Within DFT (r2SCAN), H_O (one H on an O site) in amorphous In-Ga-Zn oxide with In:Ga:Zn = 2:1:3 (charge +1, with H bonded to In at 1.84 Å, In at 2.34 Å, and 2.51 Å from the nearest O) (remark: a learned potential made the glass; this method's wavenumbers just missed their lab check) is found to have a highest harmonic vibrational frequency of H of 1384 cm⁻¹ and a net Bader charge of H of -0.46 e. Within DFT (r2SCAN), interstitial H in a-InGaZnO₄ at a reduced density of 5.24 g/cm³ (charge -1, with H bonded to Ga at 1.55 Å, and 2.57 Å from the nearest O) (remark: a learned potential made the glass; this method's wavenumbers just missed their lab check) is found to have a highest harmonic vibrational frequency of H of 1946 cm⁻¹ and a net Bader charge of H of -0.36 e. Within DFT (r2SCAN), H_i in a-In-Ga-Zn-O (In:Ga:Zn = 3:1:2) (charge -1, with H bonded to In at 1.78 Å, Ga at 2.16 Å, and 2.35 Å from the nearest O) (remark: a learned potential made the glass; this method's wavenumbers just missed their lab check) is found to have a highest harmonic vibrational frequency of H of 1652 cm⁻¹ and a net Bader charge of H of -0.44 e. Within DFT (r2SCAN), H_O (one H on an O site) in amorphous In-Ga-Zn oxide with In:Ga:Zn = 5:1:6 (charge +1, with H bonded to In at 1.77 Å, In at 2.05 Å, Zn at 2.22 Å, and 2.45 Å from the nearest O) (remark: a learned potential made the glass; this method's wavenumbers just missed their lab check) is found to have a highest harmonic vibrational frequency of H of 1664 cm⁻¹ and a net Bader charge of H of -0.43 e. Within DFT (r2SCAN), H_O (one H on an O site) in amorphous In-Ga-Zn oxide with In:Ga:Zn = 1:2:1 (charge -1, with H bonded to Ga at 1.60 Å, Zn at 1.92 Å, In at 2.43 Å, and 2.37 Å from the nearest O) (remark: a learned potential made the glass; this method's wavenumbers just missed their lab check) is found to have a highest harmonic vibrational frequency of H of 1710 cm⁻¹ and a net Bader charge of H of -0.45 e. Within DFT (r2SCAN), H_i defect in amorphous In-Ga oxide, cation ratio In:Ga = 1:2 (charge -1, with H bonded to In at 1.77 Å, and 2.38 Å from the nearest O) (remark: a learned potential made the glass; this method's wavenumbers just missed their lab check) is found to have a highest harmonic vibrational frequency of H of 1646 cm⁻¹ and a net Bader charge of H of -0.42 e.